Calculated properties

Formula, Case, Theory, Remark, "ΔE_B(O 1s, initial state) with respect to the pristine-film O average [eV]", "Initial-state contribution to the O 1s binding energy shift, referenced to the same atom with no defect present [eV]"
amorphous InGaZnO4, "O atom (bonded to 1 In, 1 Ga and 1 Zn; 2.82 Å from the defect) at an O vacancy (charge +2; the missing O was bonded to 2 In and 1 Ga; nearest metals In at 2.3 Å, In at 2.5 Å, Ga at 3.0 Å, In at 3.2 Å and Ga at 3.4 Å)", DFT (r2SCAN), "not checked against measurements; a learned potential made the glass; without the cell's charged background, about 0.2 eV higher per unit of positive charge; with the core hole its sign may differ", -0.06, 0.13